Calculated properties

1. GdS2H in No. 11: r2SCAN+rVV10 total magnetic moment per atom 0.00 Bohr magnetons per atom